DFT results

[hybrid DFT (HSE06)] Co4PdCu (space group P-6): near-Fermi-level density of states (DOS, window half-width ≈ 0.2 eV) = 0.363 states/eV per atom, spin polarization near EF = -36.80 %, largest single-site spin moment (m_max) = 2.182 μ_B
[hybrid DFT (HSE06)] Ta3Ni4 (space group I4/mmm), +1.6% biaxial strain in the (110) plane, other dimensions held: near-Fermi-level density of states (DOS, window half-width ≈ 0.2 eV) = 0.352 states/eV per atom
[HLE17] Sn₄AuSb (space group R3̄m): near-Fermi-level density of states (DOS, window half-width ≈ 0.2 eV) = 0.434 states/eV per atom
[BEEF-vdW] CrNb₂Si₆ (space group C222): near-Fermi-level density of states (DOS, window half-width ≈ 0.2 eV) = 0.418 states/eV per atom
[mBEEF] ReW₂SSe₅ (space group Cm), under biaxial strain of +1.5% in the (001) plane: near-Fermi-level density of states (DOS, window half-width ≈ 0.2 eV) = 0.502 states/eV per atom
[DFT (LDA)] AlGa₃Ta₄ (space group Pmm2): near-Fermi-level density of states (DOS, window half-width ≈ 0.2 eV) = 0.241 states/eV per atom
[DFT (r2SCAN)] In₃BP₄ (space group R3̄m), at 6 gigapascals (remark: doubtful: the k-mesh, or the interpolation on it, may be too coarse): near-Fermi-level density of states (DOS, window half-width ≈ 0.2 eV) = 0.385 states/eV per atom
[DFT (r2SCAN)] BiRuNaSbO₆ (space group R3), under biaxial strain of -1.2% in the (0001) plane: near-Fermi-level density of states (DOS, window half-width ≈ 0.2 eV) = 0.427 states/eV per atom, spin polarization near EF = -100 %, largest single-site spin moment (m_max) = 0.814 μ_B, ΔE vs. the undeformed cell = 3.094 meV/atom, mean in-plane stress (negative in compression) = -2.999 GPa